DFT results

formula  space group  case  functional  remark  total magnetic moment per cell [Bohr magnetons]  largest on-site spin moment [Bohr magnetons]
NaCdP  P63mc  In substituting for Cd, 1 in 8  GGA-PBE  doubtful  0.111  0.011
CuH2AsO4  Pna21, orthorhombic  neutral hydrogen vacancy defect (site 2 of 2), 32-atom cell  r2SCAN+D4  -  1  0.254